## SrPb2Se3 (Immm)
PBEsol results
mean electron effective mass: 0.20 m_e

## CrMo8 (I4/mmm)
MACE-MPA-0 (machine-learned potential) results
lowest optical phonon at the zone centre (negative if imaginary): 132.6 cm⁻¹

## PbCdAs2 (Ama2)
PBEsol results
formation energy: 0.09 eV/atom

## AlCo7 (Fm-3m), +1.6% biaxial strain in the (001) plane
LDA results
net magnetic moment: 1.17 μB/atom